Calculated properties

formula, space group, case, method, DOS within ~0.4 eV of E_F [states/eV per atom]
orthorhombic Pd₂B, Pnnm, "Zn replacing Pd, substitution level 1/16", optB88-vdW, 0.250